DFT results

compound; space group; system; functional; remark; result
the gas-phase dissociation InH3(NH3) → InH2(NH3) + H; -; -; PBE0-D3(BJ)//ωB97X-D3(BJ); not checked against measurements; bond dissociation energy at 0 K 3.04 eV
Ir(CH2CHCH2)2(CH2CHCH)* dissociation into Ir(CH2CHCH2)2* and CH2CHCH* on the Al/Ir-terminated IrAl(110) surface; -; -; harmonic transition-state theory on rev-vdW-DF2; this method missed its lab check on barriers; "log10 of the forward rate constant in s⁻¹ (200 °C) 7.3; log10 of the forward rate constant in s⁻¹ (300 °C) 8.4; log10 of the forward rate constant in s⁻¹ (400 °C) 9.1"
water-induced rupture of the Ge–Ge bond in the model germanium cluster Ge(GeH3)(OH)2-GeH3 with the aid of NH3 in aqueous medium; -; 3 additional explicit water molecules, 1 M etchant, associative mechanism; ωB97M-V/SMD//B3LYP-D4; "this method missed its lab check; ωB97M-V's barriers for Ge and SiGe are far above those from measured etch rates"; "Gibbs energy barrier at 25 °C (largest rise from the reactants or any minimum reached first) 105.8 kJ/mol; log10 of the Eyring rate per bond in s⁻¹ (25 °C, 1 mol/L of etchant) -5.7; log10 of the second-order Eyring rate constant per bond in L mol⁻¹ s⁻¹ (25 °C, dilute limit) -5.7"
a shorted capacitor of polar (Pca21) ZrO2 (001) between Mo-ended MoN(0001) electrodes; -; 8 cation planes thick, NiAs-type MoN strained to fit the film, abrupt single-domain model, polarization counted from cubic fluorite; PBEsol on r²SCAN+rVV10 geometries; "the same calculation in r2SCAN+rVV10 missed its lab check; the electrode is strained by up to 7.6%; includes any change in the interface's bonding"; change in the electron barrier on polarization switching (pointing away from the electrode minus toward it) -0.67 eV
cubic carbon (C); Fd-3m; silicon in an interstitial position (Si_i), q = -1, 1 unpaired spin, without phonon-carrier scattering; r²SCAN + T-matrix and Boltzmann transport; "this method missed its lab check on dopants that give free carriers; leaves out scattering by the defect's spin or reorientation"; "threshold defect concentration (lowering the lattice thermal conductivity at 300 K by 10%) 1.2e+18 cm⁻³; threshold defect concentration (lowering the lattice thermal conductivity at 300 K by 50%) 1.8e+19 cm⁻³"
clean Ir(111) surface; -; "surface Ir atom (bonded to 9 Ir, and to C of the adsorbate; 0.1 Å above the adsorbate-free surface's top heavy atom) beside intact adsorbed Ru(EtCp)2, θ = 0.98 nm⁻²"; PBEsol ΔSCF on r²SCAN+rVV10 geometries; "its lab check passed, but had no case like this; partly dissociated, with a bond stretched by over 18%; at best metastable, as a reacted form is lower"; "core-level Ir 4f7/2 binding energy (from the Fermi level, calibrated to one measured line) 60.66 eV; core-level Ir 4f7/2 binding-energy shift (relative to the substrate's own line) -0.15 eV"
reaction Ru(cymene)* + O* → Ru* + cyclo[C(CH(CH3)2)CHCHC(CH3)(O)CHCH]* on Ru(10-11); -; cymene: p-cymene; rev-vdW-DF2; "the saddle is only one stage's, and another may be higher; DFT didn't follow the whole path"; "Ru-C distance in the transition state (breaking bond) 4.29 Å; C-O distance in the transition state (forming bond) 1.43 Å; magnitude of the transition state's imaginary frequency (rigid slab) 50 cm-1; net Bader charge on the adsorbate in the transition state -0.92 e; zero-point correction to the forward barrier -0.06 eV"
amorphous In-Ga oxide (In:Ga = 1:1); -; "O atom (bonded to 3 Ga; 2.88 Å from the defect) at an O vacancy (charge 0; the missing O was bonded to 1 In and 2 Ga; nearest metals Ga at 1.7 Å, Ga at 1.7 Å, In at 2.5 Å, In at 2.9 Å and Ga at 3.2 Å)"; r²SCAN; "not checked against measurements; a learned potential made the glass; with the core hole its sign may differ"; "initial-state O 1s binding-energy shift (relative to its element's mean in the defect-free film) -0.62 eV; initial-state O 1s binding-energy shift (relative to the same atom without the defect) -0.04 eV"